When one Xe atom in a-BN (sp²) (at one cell's bottleneck, in a ring of 8 B and 8 N atoms, centred 2.3 Å from the nearest atom of the undisturbed glass, closest contact Xe to B 2.69 Å) is calculated with r2SCAN on r2SCAN+rVV10 geometries (remark: not checked against measurements; the glass is a bond-switching model), the E_a for permeation (highest transition state on the easiest route through the glass vs. the free gas) is 4.83 eV and the E_TS − E_min for diffusion (TS: highest point of the easiest path through the glass, min: lowest-energy site) is 3.54 eV.
When one Cl2 molecule in non-crystalline silicon oxycarbide containing 9 atom % C but no H (simulation cell Si₄₂C₁₀O₆₄) (at one cell's bottleneck, in a ring of 12 Si, 2 C and 10 O atoms, centred 2.88 Å from the nearest atom of the undisturbed glass, closest contact Cl to O 2.93 Å) is calculated with r2SCAN+rVV10 (remark: not checked against measurements; the glass is a bond-switching model; for the intact gas, which may also react with the glass; the top is approximate, as no saddle converged), the E_a for permeation (highest transition state on the easiest route through the glass vs. the free gas) is -0.18 eV, the E_TS − E_min for diffusion (TS: highest point of the easiest path through the glass, min: lowest-energy site) is 0.39 eV and the ZPVE contribution to the permeation energy barrier is 0.02 eV.
When one CO molecule in borophosphosilicate glass with three B and two P to 14 Si (modelled as Si28B6P4O75) (at one cell's bottleneck, in a ring of 7 Si, 2 B and 9 O atoms, centred 2.34 Å from the nearest atom of the undisturbed glass, closest contact C to O 2.61 Å) is calculated with rev-vdW-DF2 on r2SCAN+rVV10 geometries (remark: not checked against measurements; the glass is a bond-switching model), the E_a for permeation (highest transition state on the easiest route through the glass vs. the free gas) is 0.51 eV and the E_TS − E_min for diffusion (TS: highest point of the easiest path through the glass, min: lowest-energy site) is 0.76 eV.
We ran r2SCAN+rVV10 on one H2 molecule in MgSiO₃ (amorphous) (at one cell's bottleneck, in a ring of 2 Mg, 3 Si and 5 O atoms, centred 1.98 Å from the nearest atom of the undisturbed glass, closest contact H to O 1.96 Å) (remark: not checked against measurements; a learned potential made the glass; bonds of the glass change) and found that its E_a for permeation (highest transition state on the easiest route through the glass vs. the free gas) is 0.96 eV, its E_TS − E_min for diffusion (TS: highest point of the easiest path through the glass, min: lowest-energy site) is 1.05 eV and its ZPVE contribution to the permeation energy barrier is 0.17 eV.
When one H2O molecule in hydrogenated amorphous silicon, with 10% H (modelled as H12Si108) (at one cell's bottleneck, in a ring of 10 Si atoms, centred 1.96 Å from the nearest atom of the undisturbed glass, closest contact O to Si 1.94 Å) is calculated with rev-vdW-DF2 on r2SCAN+rVV10 geometries (remark: not checked against measurements; a learned potential made the glass; bonds of the glass change; for the intact gas, which may also react with the glass; the gas is partly an ion, which semilocal DFT favours; a lower path may be missing), the E_a for permeation (highest transition state on the easiest route through the glass vs. the free gas) is 2.59 eV and the E_TS − E_min for diffusion (TS: highest point of the easiest path through the glass, min: lowest-energy site) is 3.07 eV.
When one H2 molecule in HfO₂ (amorphous) is calculated with PBE0-D3(BJ) on r2SCAN+rVV10 geometries (remark: not checked against measurements; a learned potential made the glass; for the intact gas, which may also react with the glass; in some cells the gas reacts beyond the saddle, or a lower path may be missing), the activation energy for permeation, from the gas phase to the top of the easiest path through the glass (median of 5 cells) is 1.82 eV and the migration barrier from the lowest-energy site to the highest saddle point on the most favorable path through the glass, median across 5 simulation cells is 1.76 eV.
We ran r2SCAN+rVV10 on one CO molecule in hydrogenated amorphous silicon carbide (SiC:H) with 42% H (modelled as Si40C44H60) (at one cell's bottleneck, in a ring of 10 Si and 10 C atoms, centred 1.61 Å from the nearest atom of the undisturbed glass, closest contact C to H 1.85 Å) (remark: not checked against measurements; the glass is a bond-switching model; for the intact gas, which may also react with the glass) and found that its E_a for permeation (highest transition state on the easiest route through the glass vs. the free gas) is 1.73 eV, its E_TS − E_min for diffusion (TS: highest point of the easiest path through the glass, min: lowest-energy site) is 2.09 eV and its ZPVE contribution to the permeation energy barrier is 0.05 eV.
We ran r2SCAN+rVV10 on one Kr atom in ZrO₂ (amorphous) (at one cell's bottleneck, in a ring of 5 Zr and 5 O atoms, centred 1.68 Å from the nearest atom of the undisturbed glass, closest contact Kr to O 2.55 Å) (remark: not checked against measurements; a learned potential made the glass; bonds of the glass change; a lower path may be missing) and found that its E_a for permeation (highest transition state on the easiest route through the glass vs. the free gas) is 6.54 eV, its E_TS − E_min for diffusion (TS: highest point of the easiest path through the glass, min: lowest-energy site) is 4.07 eV and its ZPVE contribution to the permeation energy barrier is 0.03 eV.
We ran r2SCAN on r2SCAN+rVV10 geometries on one CH4 molecule in amorphous SiBCN with 8 at.% H (Si₂₈B₂₄N₅₄C₈H₁₀ model) (at one cell's bottleneck, in a ring of 7 Si, 2 B and 9 N atoms, centred 1.58 Å from the nearest atom of the undisturbed glass, closest contact H to H 1.57 Å) (remark: not checked against measurements; the glass is a bond-switching model; for the intact gas, which may also react with the glass) and found that its E_a for permeation (highest transition state on the easiest route through the glass vs. the free gas) is 1.06 eV and its E_TS − E_min for diffusion (TS: highest point of the easiest path through the glass, min: lowest-energy site) is 1.16 eV.
When one N2 molecule in HfSiO₄ (amorphous) (at one cell's bottleneck, centred 1.55 Å from the nearest atom of the undisturbed glass, closest contact N to O 2.42 Å) is calculated with r2SCAN+rVV10 (remark: not checked against measurements; a learned potential made the glass; bonds of the glass change; what the saddle joins is unconfirmed; the top is approximate, as no saddle converged), the E_a for permeation (highest transition state on the easiest route through the glass vs. the free gas) is 1.83 eV, the E_TS − E_min for diffusion (TS: highest point of the easiest path through the glass, min: lowest-energy site) is 1.86 eV and the ZPVE contribution to the permeation energy barrier is 0.05 eV.
We ran PBE0-D3(BJ) on r2SCAN+rVV10 geometries on one CO molecule in Si₄O₅N₂ (amorphous) (remark: not checked against measurements; a learned potential made the glass; for the intact gas, which may also react with the glass) and found that its activation energy for permeation, from the gas phase to the top of the easiest path through the glass (median of 5 cells) is 1.64 eV.
We ran r2SCAN+rVV10 on one triplet O2 molecule in amorphous SiO2 with one OH group to six Si (modelled as Si36O75H6) (at one cell's bottleneck, in a ring of 10 Si and 10 O atoms, centred 2.28 Å from the nearest atom of the undisturbed glass, closest contact O to O 2.58 Å) (remark: not checked against measurements; the glass is a bond-switching model; the search can miss sites where the gas takes an electron or reacts) and found that its E_a for permeation (highest transition state on the easiest route through the glass vs. the free gas) is 0.21 eV, its E_TS − E_min for diffusion (TS: highest point of the easiest path through the glass, min: lowest-energy site) is 0.51 eV and its ZPVE contribution to the permeation energy barrier is 0.04 eV.
We ran rev-vdW-DF2 on r2SCAN+rVV10 geometries on one H2O molecule in low-k organosilicate glass (SiCOH) with a 1:3 CH3:Si ratio (Si₃₀C₁₀O₅₅H₃₀ supercell) (remark: not checked against measurements; the glass is a bond-switching model; in some cells one of the path's saddles is unconfirmed, so the barrier may be too low, or a lower path may be missing) and found that its activation energy for permeation, from the gas phase to the top of the easiest path through the glass (median of 5 cells) is 0.07 eV and its migration barrier from the lowest-energy site to the highest saddle point on the most favorable path through the glass, median across 5 simulation cells is 0.55 eV.
We ran r2SCAN on r2SCAN+rVV10 geometries on one CH4 molecule in amorphous carbon-doped silicon oxide (SiCOH) with a methyl/Si molar ratio of unity (represented by Si₂₂C₂₂O₃₃H₆₆) (remark: not checked against measurements; the glass is a bond-switching model; in some cells what the saddle joins is unconfirmed, or the top is approximate, as no saddle converged, or the gas only turns or shifts at the saddle, or a lower path may be missing, or one of the path's saddles is unconfirmed, so the barrier may be too low) and found that its activation energy for permeation, from the gas phase to the top of the easiest path through the glass (median of 5 cells) is 0.52 eV and its migration barrier from the lowest-energy site to the highest saddle point on the most favorable path through the glass, median across 5 simulation cells is 0.56 eV.
When one Kr atom in amorphous SiO2 of ordinary density, built by bond switching (at one cell's bottleneck, in a ring of 10 Si and 10 O atoms, centred 2.59 Å from the nearest atom of the undisturbed glass, closest contact Kr to O 2.85 Å) is calculated with PBE0-D3(BJ) on r2SCAN+rVV10 geometries (remark: the same calculation in r2SCAN+rVV10 missed its lab check on average over such films; the glass is a bond-switching model), the E_a for permeation (highest transition state on the easiest route through the glass vs. the free gas) is 0.71 eV and the E_TS − E_min for diffusion (TS: highest point of the easiest path through the glass, min: lowest-energy site) is 0.99 eV.
When one He atom in Si₂N₂O (amorphous) (at one cell's bottleneck, in a ring of 5 Si, 3 N and 2 O atoms, centred 1.58 Å from the nearest atom of the undisturbed glass, closest contact He to O 1.99 Å) is calculated with r2SCAN on r2SCAN+rVV10 geometries (remark: not checked against measurements; a learned potential made the glass), the E_a for permeation (highest transition state on the easiest route through the glass vs. the free gas) is 1.61 eV and the E_TS − E_min for diffusion (TS: highest point of the easiest path through the glass, min: lowest-energy site) is 1.55 eV.